Computed values

Si-Si scission by HF(aq) (Si model cluster: Si(SiH3)2(OH)-SiH3), 1 further explicit water, etchant at 1 mol/L, associative path; ωB97M-V/SMD//B3LYP-D4 (remark: this method missed its lab check); Gibbs energy of the reactant complex relative to the separated reactants (25 °C) 19.7 kJ/mol; Gibbs energy of the first transition state relative to the separated reactants (Si-F forms and H transfer, 25 °C) 95.4 kJ/mol; Gibbs energy of the first intermediate relative to the separated reactants (adduct, 25 °C) 61.8 kJ/mol; Gibbs energy of the second intermediate relative to the separated reactants (with the bond broken and a new group on the center, 25 °C) 125.1 kJ/mol; Gibbs energy of the third transition state relative to the separated reactants (H transfer, 25 °C) 137.1 kJ/mol; Gibbs energy of the product complex relative to the separated reactants (25 °C) -90.5 kJ/mol
amorphous In-Ga-O with In:Ga = 1:2, In atom (neighbours O at 2.05, 2.13, 2.14, 2.21, 2.34 and 2.41 Å; nearest metal In at 3.09 Å; 5.46 Å from the defect) at an O vacancy (charge +1; the missing O was bonded to 2 In and 1 Ga; nearest metals Ga at 1.9 Å, In at 2.1 Å, In at 2.7 Å, Ga at 3.5 Å and Ga at 3.5 Å); r2SCAN (remark: not checked against measurements; a learned potential made the glass; this method's Ga and In couplings were 30 to 70% too small in two measured radicals; the isotropic part lacks core polarization; this form is never the stable one in HSE06); isotropic ¹¹⁵In hyperfine coupling 26.1 MHz; principal ¹¹⁵In hyperfine value (smallest in size) 24.5 MHz; principal ¹¹⁵In hyperfine value (middle in size) 24.9 MHz; principal ¹¹⁵In hyperfine value (largest in size) 28.9 MHz
amorphous form of InGaZnO4, O atom (bonded to 1 In and 3 Zn; 3.86 Å from the defect) at an O vacancy holding one H (charge -1; as H on metal; the missing O was bonded to 1 Ga and 2 Zn; nearest metals Ga at 1.7 Å, Zn at 1.9 Å, Zn at 2.1 Å, Ga at 3.2 Å and Ga at 3.6 Å); LAK on r²SCAN geometries (remark: such values missed their lab check; a learned potential made the glass; it may ionize in a larger cell; metals trap two of the electrons, and in HSE06 such forms are almost never as stable as charge +1); quadrupole coupling C_Q of ¹⁷O -2.40 MHz
the gas-phase silylation GeCl4 + SiHCl3 → GeCl3SiCl3 + HCl; CCSD(T)//ωB97X-D3(BJ) (remark: not checked against measurements); reaction enthalpy at 298 K 46.4 kJ/mol
CaCu5-type LaCu5; LAK (remark: not checked against measurements); product ρλ of resistivity and mean free path (constant mean free path, along a) 13.8 ×10⁻¹⁶ Ω m²; product ρλ of resistivity and mean free path (constant mean free path, along c) 6.74 ×10⁻¹⁶ Ω m²; product ρλ of resistivity and mean free path (constant mean free path, averaged over directions) 10.2 ×10⁻¹⁶ Ω m²
gas-phase reaction B(vinyl)Cl2 → BHCl2 + C2H2; ωB97M(2)//PBE0-D3(BJ) (remark: not checked against measurements); activation enthalpy at 298 K (one step) 251.3 kJ/mol
a Si dangling bond (backed by three Si) near the interface of SiO2 on Si(001) under 1.5% biaxial compression, 0.9 Å into the Si from interface 2; HSE06 (remark: one site in one model; one charge is only metastable; this method failed its lab check); transition level above valence band of Si (+1/0) -0.22 eV; transition level below conduction band of Si (+1/0) 1.17 eV; transition level above valence band of amorphous SiO2 (+1/0) 3.95 eV; transition level below conduction band of amorphous SiO2 (+1/0) 3.52 eV
borophosphosilicate glass with a 3:2:14 molar ratio of boron to phosphorus to silicon (model composition Si28B6P4O75), one triplet O2 molecule, at one cell's bottleneck, in a ring of 5 Si, 1 B, 1 P and 7 O atoms, centred 2.21 Å from the nearest atom of the undisturbed glass, closest contact O to B 2.46 Å; transition-state theory on r²SCAN+rVV10 (remark: not checked against measurements; the glass is a bond-switching model; the search can miss sites where the gas takes an electron or reacts; uncertain by an order of magnitude or more; a real film may be far more permeable); log10 of the permeability in mol/(m s Pa) (that cell's, dilute gas, 25 °C) -22.2; log10 of the permeability in mol/(m s Pa) (that cell's, dilute gas, 200 °C) -19.6; log10 of the permeability in mol/(m s Pa) (that cell's, dilute gas, 400 °C) -18.2; log10 of the permeability in mol/(m s Pa) (that cell's, dilute gas, 900 °C) -16.7
α-quartz SiO2 (P3221), Be on Si's site, charge -1, spin 1/2, about C1 symmetry, nucleus: O with 2 Si at 1.61 to 1.63 Å, 4.8 Å from the atom with the most spin; r²SCAN on HSE06 geometries (remark: in a test radical the isotropic part was over 25% off the all-electron value); isotropic ¹⁷O hyperfine coupling a -9.99 MHz; axial ¹⁷O hyperfine coupling b (A∥ = a + 2b) -5.00 MHz
the reaction BOCH(CH2N(CH3)2)(CH3)* → dmap* + B* on Ni(111), dmap: 1-dimethylamino-2-propoxide; harmonic transition-state theory on RPBE//rev-vdW-DF2; log10 of the forward rate constant in s⁻¹ (200 °C) -14.9; log10 of the forward rate constant in s⁻¹ (300 °C) -10.1; log10 of the forward rate constant in s⁻¹ (400 °C) -6.7; log10 of the backward rate constant in s⁻¹ (300 °C, per site at unit coverages) 5.1
a-InGaZnO (In:Ga:Zn = 5:1:6), O atom (neighbours Ga at 1.91 Å (which has 3 O), Zn at 1.96 Å (4 O), Zn at 2.02 Å (4 O), Zn at 2.05 Å (4 O); 2.48 Å from the defect) at an O vacancy (charge 0; the missing O was bonded to 1 In, 1 Ga and 2 Zn; nearest metals Ga at 1.5 Å, In at 2.0 Å, Zn at 2.1 Å, Zn at 2.8 Å and Zn at 2.9 Å); r²SCAN with half a core hole (remark: such values missed their lab check; a learned potential made the glass); shift of the onset of the O K-edge absorption (relative to the same atom without the defect) 0.09 eV; shift of the centroid of the O K-edge absorption (relative to the same atom without the defect) 0.16 eV
Al(CH3)2I(ads) on Al3Ti(110) with Al termination; detailed balance with unit sticking on optB88-vdW//rev-vdW-DF2 (remark: the same calculation in rev-vdW-DF2 missed its lab check on binding energies; an adsorbate has partly split; some starts fell apart, so it may be short-lived); log10 of the desorption rate constant in s⁻¹ (200 °C) 4.6; log10 of the desorption rate constant in s⁻¹ (300 °C) 6.8; log10 of the desorption rate constant in s⁻¹ (400 °C) 8.4
w-GaN:B with B at 8.33% of cation sites, (0001) film, -2% biaxial strain, one Ga44B4N48 SQS; PBEsol (remark: not checked against measurements); lattice constant a 3.067 Å; lattice constant c 5.153 Å
C2H5(ads) → C2H4(ads) + H(ads) on CoAl(110) with mixed Al/Co termination; optB88-vdW//rev-vdW-DF2 (remark: the same calculation in rev-vdW-DF2 missed its lab check); activation barrier from the adsorbed reactant 0.28 eV
GaN, layered hexagonal, buckling suppressed by constraint, Sc dopant on 25% of cation sites, εxx = εyy = -3% referred to the wurtzite phase's (0001) plane, one SQS realization, Ga36Sc12N48; r2SCAN (remark: not checked against measurements); energy relative to the wurtzite film 545.3 meV per formula unit
bare (110) face of molybdenum, dicarbonyl(methylcyclopentadienyl)(nitrosyl)molybdenum adsorbed on a full inhibitor layer of (dimethylamino)trimethylsilane (bound by SiMe3(NMe2) → SiC5H14N* + ½ H2; 2.0 per nm²), less one molecule per cell,, slab cell with a surface area of 1.54 nm²; r²SCAN+rVV10 (remark: the adsorbed molecule has taken so much charge that it has all but reacted); shortest distance from the molecule's O to the surface's Mo 2.00 Å; shortest distance from the molecule's N to the surface's Mo 2.04 Å; shortest distance from the molecule's C to the surface's Mo 2.06 Å; height of the precursor's Mo above the undisturbed layer's top heavy atom -2.5 Å; net Bader charge of the adsorbed molecule -3.06 e